{"compound": "ZnCr2O4", "space_group": "Fd-3m", "system": "neutral Zn vacancy, 28-atom cell", "method": "DFT-PBEsol", "remark": "not the ground state", "average outward breathing displacement of the defect's nearest neighbours [angstrom]": 0.126, "maximum atomic displacement in the host lattice [angstrom]": 0.127}